At the hybrid DFT (HSE06) level, H(i) in zincblende InAs in F-43m, No. 216 (charge state +1) (remark: rough, as an atom is too loosely held to be harmonic) shows an on-site force constant of H (softest direction) of 0.5 eV/Å², an on-site force constant of H (intermediate direction) of 0.5 eV/Å² and an on-site force constant of H (stiffest direction) of 16.7 eV/Å². According to DFT (r2SCAN), H(i) in baddeleyite (ZrO2) (charge state +1) has an on-site force constant of H (softest direction) of 2.0 eV/Å², an on-site force constant of H (intermediate direction) of 2.9 eV/Å² and an on-site force constant of H (stiffest direction) of 43.2 eV/Å².